An O atom (bonded to 1 In and 2 Ga; 3.45 Å from the defect) at an O vacancy holding one H (charge +1; as H on metal; the missing O was bonded to 2 In, 1 Ga and 1 Zn; nearest metals Ga at 1.8 Å, In at 2.2 Å, In at 2.6 Å, Zn at 3.6 Å and Zn at 3.7 Å) in a-InGaZnO₄ (low density, 5.53 g/cc) was studied in LAK on r²SCAN geometries (remark: such values missed their lab check; a learned potential made the glass; includes a lasting rearrangement of the glass), where its ¹⁷O quadrupolar coupling constant C_Q equals 4.15 MHz.

the homogeneous gas reaction in which Ru(CO)₄ oxidatively adds CH₄ to afford RuH(CH₃)(CO)₄ was studied in ωB97M-V//ωB97X-D3(BJ) (remark: this method missed its lab check on activation energies), where its ΔH‡(298 K) relative to separated reactants on the singlet surface equals 48.3 kJ/mol.

the gas-phase ion-pair formation e⁻ + CrO2(OH) → CrO(OH)⁺ + O⁻ + e⁻ was studied in B2GP-PLYP-D3(BJ)//ωB97X-D3(BJ) (remark: not checked against measurements; the double hybrid and the other functionals disagree; spin-contaminated), where its 0 K thermochemical threshold energy equals 10.94 eV.

Within LC-ωPBE-D3(BJ)/SMD//B3LYP-D4, the aqueous cleavage of the Si-O bond of Si(OPO(OH)2)(OSiH3)2-OSiH3 (a cluster model of SiO2) by H3PO4 (3 further explicit waters, etchant at 1 mol/L, associative path) (remark: this method missed its lab check) is found to have a ΔG_RC relative to isolated reactants (T = 25 °C) of -10.7 kJ/mol, a G_rel of the 1st intermediate (adduct, T = 25 °C, referenced to separated reactants) of 17.2 kJ/mol, a ΔG of the second intermediate vs. separated reactants (adduct, 25 °C) of 27.3 kJ/mol, a Gibbs free energy change for forming the third intermediate (adduct) from the isolated reactants at 25 °C of 21.1 kJ/mol, a TS3 free energy vs. free reactants (Si-O bond rupture, 25 °C) of 32.7 kJ/mol and a ΔG(separated reactants → product complex) at 25 °C of -3.5 kJ/mol.

Within PBE0-D3(BJ)//ωB97X-D3(BJ), gaseous IrI3 (name: iridium triiodide) (remark: not checked against measurements; a ground state's spin is unsure; probably a little low, as the bonds to iodine come out too short) is found to have a vertical electron affinity (VEA) of 2.75 eV and a vertical detachment energy of the anion of 3.32 eV.

Within DFT-r2SCAN, interstitial H at the coincidence interface of NiAl(110) with bcc Ta(110) (one solute atom per 0.70 nm², matched at 2:3 surface cells, rotated by 0°, Ta strained by 0.1% and 0.1%) (remark: not checked against measurements; an idealized interface, with no sites tried inside the Ta) is found to have an E_seg,min (bulk interstitial reference in NiAl, negative = bound) of -1.10 eV.

the gas-phase dissociative ionization e⁻ + SiCl2(py) → SiCl(py) + Cl⁺ + 2 e⁻ (py: pyridine) was studied in PBE0-D3(BJ)//ωB97X-D3(BJ) (remark: not checked against measurements), where its 0 K thermochemical threshold energy equals 16.96 eV.

Within DFT (LDA), a 4-layer stack of H-MoTe2 in AbA BaB AbA BaB stacking (sites lettered from the bottom, anions in capitals) (remark: not checked against measurements) is found to have a lattice constant a (taken from the isolated layer and kept fixed) of 3.465 Å, a dipole potential step (upper vacuum relative to lower vacuum) of 0.0 mV and a 2D polarization P_z (+z upward, normal to the layers) of 0.000 pC/m.

The etch reaction LaF3(s) + 2 iPrOH(g) → LaF(OiPr)2(g) + 2 HF(g) of LaF₃ (bulk) (P-3c1) was studied in ωB97M-V//r²SCAN+rVV10 (remark: only r2SCAN+rVV10 has a lab check's verdict), where its overall reaction energy, normalized per atom removed equals 6.00 eV.

The band of the Si-O stretch of OH bonded to Si (mixed with the bend of OH bonded to Si; motion of the slab's own bonds; 4 modes per cell) at the reacting site before the step O-H* + InMe3 → O-InMe2* + CH4 on alpha-cristobalite SiO₂ (101) surface carrying 4.9 × 10¹⁴ single silanols/cm² (1.6 nm² cell) was studied in DFT-PBEsol (remark: such values missed their lab check in r2SCAN+rVV10), where its intensity-weighted centroid of the harmonic frequencies equals 905 cm-1.

the Na–Pb pair (neutral atoms, isolated) (lowest electronic state found, spin-unrestricted) was studied in scalar-relativistic MP2 (remark: unlike r2SCAN's), where its number of spin-up minus spin-down electrons with the atoms 1 Å apart equals 3.

Within r²SCAN with semicore states, an O atom (bonded to 2 In and 1 Zn at 1.90 to 2.12 Å) in In-Ga-Zn oxide (amorphous, 10:1:1 metal atomic ratio) (defect-free, quenched sample 1) (remark: such values missed their lab check; a learned potential made the glass) is found to have a ¹⁷O quadrupolar coupling constant C_Q of -4.01 MHz.

Within DFT-r2SCAN, F diffusion along the Σ3(112)[11̄0] symmetric tilt GB in bcc W (remark: this method missed its lab check) is found to have an energy barrier for interstitial fluorine migration parallel to [11̄0] of 1.06 eV and an energy barrier for interstitial fluorine migration parallel to [111̄] of 0.96 eV.

Within scalar-relativistic r²SCAN, the Ru–Pt pair (neutral atoms, isolated) (lowest electronic state found, head-on collision, by centre-of-mass energy) (remark: not checked against measurements; lacks spin-orbit coupling, which matters here) is found to have an apsis of the collision at 1 eV of 1.796 Å, an apsis of the collision at 3 eV of 1.736 Å, an apsis of the collision at 10 eV of 1.606 Å, an apsis of the collision at 30 eV of 1.420 Å and an apsis of the collision at 100 eV of 1.183 Å.

Al adsorbed on free-standing monolayer 1T-HfS₂ was studied in DFT-HSE06 (remark: depends on the cell's size; not checked against measurements), where its binding energy of the free neutral atom to the sheet (positive if bound) equals 2.05 eV.

the aqueous reaction of OH⁻ and N(CH₃)₄⁺ with Si(OH)₃-N(SiH₃)₂ (a model cluster for Si3N4) that breaks the Si–N bond (3 further explicit waters, etchant at 1 mol/L, its parts already together, associative path) was studied in ωB97M-V/C-PCM//B3LYP-D4 (remark: this method missed its lab check; ωB97M-V's Si-N barriers are far below those from measured etch rates), where its Gibbs free energy barrier at 25 °C (largest rise from the reactants or any preceding minimum) equals 75.8 kJ/mol and its per-bond log10 TST rate (rate in s⁻¹) for 1 M preassociated etchant at T = 25 °C equals -0.5.

the reaction BH3* → BH2* + H* on Mo(110) precovered with 7.1 F per nm² (1.12 nm² cell) was studied in harmonic transition-state theory on optB88-vdW//rev-vdW-DF2 (remark: the same calculation in rev-vdW-DF2 missed its lab check on clean surfaces' barriers; the layer rearranges into a higher form than its reference, and a lower one may exist; any barrier to entering the layer is left out), where its log10 γ (reaction probability per gas-phase collision with the surface, no blocking by the layer, 300 °C) equals 0.0.

the gas-phase dipolar dissociation e⁻ + ZrBr → Zr⁺ + Br⁻ + e⁻ was studied in B2GP-PLYP-D3(BJ)//ωB97X-D3(BJ) (remark: not checked against measurements; a ground state's spin is unsure; an atom's spin-orbit lowering may be too small), where its 0 K thermochemical threshold energy equals 7.31 eV.

Within CCSD(T)//PBE0-D3(BJ), the gas-phase reaction Ge(OEt)4 + H2O → Ge(OH)(OEt)3 + EtOH (remark: not checked against measurements) is found to have a reaction enthalpy ΔH_r at T = 298 K of 7.7 kJ/mol.

Within DFT-r2SCAN, Si replacing N at the peak of the γ-surface path for a 1/2[11̄0] displacement on (110) in cubic TiN (Fm3̄m) (remark: not checked against measurements) is found to have an E_seg at the site nearest the fault plane, negative for binding of -0.978 eV.

the gas-phase ion-pair formation e⁻ + SiMeF → SiF⁺ + CH3⁻ + e⁻ was studied in r²SCAN-D4//ωB97X-D3(BJ) (remark: not checked against measurements), where its 0 K thermochemical threshold energy equals 10.69 eV.

the S_Ru defect 4.6 Å below the Ru(101̄0) surface was studied in BEEF-vdW on rescaled rev-vdW-DF2 geometries (remark: the same calculation in rev-vdW-DF2 missed its lab check on pure metals), where its substitution energy of S for Ru (S referenced to gas-phase H₂S minus H₂, Ru to solid Ru) equals 2.04 eV.

CO on Se's site in free-standing monolayer 2H-WSe2 was studied in r²SCAN+rVV10 (remark: a lower bound, as the guest's own compounds aren't counted; not checked against measurements), where its charge-neutral formation energy, W-rich limit, C from graphite, O from the O₂ molecule equals 0.06 eV and its charge-neutral formation energy, Se-rich limit, C from graphite, O from the O₂ molecule equals 0.87 eV.

the gas-phase dissociative ionization e⁻ + MgH(vinyl) → MgH + C2H3⁺ + 2 e⁻ was studied in B2GP-PLYP-D3(BJ)//ωB97X-D3(BJ) (remark: not checked against measurements), where its 0 K thermochemical threshold energy equals 11.63 eV.